With r²SCAN, we obtain for InSc5O9 [Cm] (remark: doubtful: it includes the strain energy of another functional's geometry) an energy of mixing from In2O3 and Sc2O3 in the C2/m structure of 14.83 meV/atom. With GGA-PBE, we obtain for In4Sc2O9 [Cm] (remark: doubtful: it includes the strain energy of another functional's geometry) an energy of mixing from In2O3 and Sc2O3 in the C2/m structure of 21.00 meV/atom.